First-principles data

[DFT-PBE] Mo1 Nb2 O8 Ti1 [#47]: calculated band-gap energy = 0.0 eV
[GW (G₀W₀@PBE)] Cu2 Ga1 In1 O4 [#164]: calculated band-gap energy = 1.6 eV
[DFT-PBEsol] Sb1 Si1 [#191]: calculated band-gap energy = 0.0 eV
[DFT (r2SCAN)] Co2 Fe1 Mo1 P2 [#189]: calculated band-gap energy = 0.0 eV